DFT results

Calculations on B2 Ba1 Ge1 O6 (space group R-3) with r²SCAN yield a frequency of the lowest Γ-point optical mode (negative values denote imaginary frequencies) of 105.5 1/cm, a directionally averaged lattice thermal conductivity κ$_{L}$ at 300 K of 6.485 W/mK, a κ$_{lat}$ ⊥ c at 300 K of 8.074 W/mK, a lattice contribution to the c-axis thermal conductivity at 300 K of 3.308 W/mK and an isotropic average of the lattice thermal conductivity tensor at 300 K in the absence of isotopic disorder of 6.569 W/mK. With r²SCAN, we obtain for A15 V$_{3}$Pd a DOS near E$_{F}$ (about ±0.2 eV) of 1.502 states/eV per atom, an isotropic shear modulus μ (Hill approximation) of 88.81 GPa, a Young's modulus (Voigt–Reuss–Hill average) of 233.9 GPa, an elastic constant C$_{11}$ of 384.7 GPa, an elastic constant C$_{12}$ of 126.9 GPa and an elastic constant C$_{44}$ of 68.94 GPa. With PET-MAD-S 1.6 (machine-learned potential), we obtain for Zr2As (space group P-62m) an average volume per atom of 20.0 Å³/atom. Calculations on Hf3 S8 Sn1 (space group P2) with GGA-PBEsol yield a formation energy from the elements of -1.19 eV atom⁻¹. With r2SCAN+D3(BJ), we obtain for Cl6 Pd1 S2 (space group P-1) (at 2 GPa) (remark: doubtful: it relaxed to a cell whose proportions differ from the given one's by over 8%) an average volume per atom of 22.7 Å³/atom. With HISS, we obtain for Ge4 Si7 Sn1 (space group P3m1) an electron effective mass m* of 0.26 m_0. Calculations on Bi2Te3-type In2Te3 (space group R-3m) (+1.5% uniaxial strain along [11-20]) with r2SCAN+D3(BJ) yield a computed E$_{gap}$ of 0.00 eV. Experimentally, unstrained In2Te3 (F-43m) has a band gap of 1.0 eV (298 K). Calculations on Ge1 Ni2 Si1 Ti2 (space group R3m) (at the lattice parameters of Ti$_{2}$Pt$_{2}$GeSi) with HSE yield a computed direct gap E$_{g}$,dir of 1.348 eV. With HISS, we obtain for A15 V$_{3}$Pb (remark: without LO-TO splitting) a highest optical phonon frequency at Γ of 276 1/cm. Calculations on KNaSn2Cl6 (space group R3) with r²SCAN yield a hole effective mass m$_{h}$* harmonically averaged over directions of 1.229 m_0. With rSCAN, we obtain for Ca2 Ga1 O6 Pt1 (space group R-3) (at 8 GPa) a DOS near E$_{F}$ (about ±0.2 eV) of 0.500 states/eV per atom. With optPBE-vdW, we obtain for Al3 As1 P1 Sb1 (space group P3m1) an average volume per atom of 24.9 Å³/atom. With r2SCAN-L, we obtain for Sc1 Si4 Zr1 (space group F-43m) a DOS near E$_{F}$ (about ±0.2 eV) of 0.694 states/eV per atom. With MACE-MPA-0 (machine-learned potential), we obtain for Mg3 S4 Sr1 (space group Cmmm) an isotropic shear modulus μ (Hill approximation) of 38.95 GPa, a Young's modulus (Voigt–Reuss–Hill average) of 97.59 GPa, a ν$_{VRH}$ of 0.253, a polycrystalline longitudinal sound velocity of 6.315 km s⁻¹, a transverse acoustic velocity v$_{T}$ in polycrystalline form of 3.632 km s⁻¹ and an elastic Debye temperature θ$_{D}$ of 440.2 K. With GGA-PBEsol, we obtain for Al1 Cd1 (space group P-3m1) (2:2 superlattice) an average volume per atom of 19.0 Å³/atom. With GGA-PBEsol, we obtain for MoPtNi2 (space group Pmm2) a DOS near E$_{F}$ (about ±0.2 eV) of 0.818 states/eV per atom, an avg. Fermi velocity v$_{F}$ of 3.605 10⁵ m/s, an isotropic shear modulus μ (Hill approximation) of 115.8 GPa, a Young's modulus (Voigt–Reuss–Hill average) of 303.2 GPa, a direction-averaged ω$_{p}$ of 5.236 eV and a ρ × λ (directional average) of 8.280 10⁻¹⁶ Ω m².